Calculated properties

* Ba2Gd2O5 (space group P4mm), (100) surface, ending in Gd2O3 over Ba2O2, from the bulk band edges: DFT-r2SCAN ionization potential 4.03 eV